r²SCAN run on monoclinic ordered Zr0.5Ti0.5Si [P21/m, #11] finished: D(E) averaged from about 0.2 eV below to about 0.2 eV above E_F = 0.264 states/eV per atom
GGA-PBE run on orthorhombic PbSi3CGe3 [Pmm2, #25], (100) biaxial strain, ε = +1% finished: D(E) averaged from about 0.2 eV below to about 0.2 eV above E_F = 0.196 states/eV per atom
GGA-PBEsol run on rhombohedral Sc2YInO6 [R3, #146], (0001) biaxial strain, ε = +1.5% finished: m_h* (harmonic average over directions) = 1.511 mₑ
HSE06@PBE run on trigonal LaLuY2O6 [P3m1, #156] finished: calculated E_g (direct) = 6.076 eV
GGA-PBE run on rhombohedral Ag2ZrWS6 [R3, #146] finished: E_form = -0.50 eV atom⁻¹
GGA-PBEsol run on trigonal ScGa3Al2As6 [P3m1, #156] finished: mean atomic volume = 23.5 Å³ per atom
PBE+D3(BJ) run on monoclinic NbSnPtS6 [Cm, #8] finished: D(E) averaged from about 0.2 eV below to about 0.2 eV above E_F = 0.401 states/eV per atom
PBE+D3(BJ) run on CuBr-IV, (001) biaxial strain, ε = +0.75% (remark: doubtful: the cell may not be fully relaxed) finished: strain energy per atom = -0.346 meV/atom, mean in-plane stress σ_∥ (positive = tensile) = 0.635 GPa
WC run on rhombohedral ordered NiGe0.25Si0.75 [R3, #146] finished: D(E) averaged from about 0.2 eV below to about 0.2 eV above E_F = 0.334 states/eV per atom
GGA-PBEsol run on InSc4N5 [R-3m] finished: calculated bandgap energy = 0.39 eV
r²SCAN run on rhombohedral AgCu2Sn [R-3m, #166], at 1.5 GPa finished: D(E) averaged from about 0.2 eV below to about 0.2 eV above E_F = 0.215 states/eV per atom
GGA-PBEsol run on rhombohedral ordered Si0.5Ge0.5 [R3m, #160], (0001) biaxial strain, ε = +1% finished: mean atomic volume = 21.6 Å³ per atom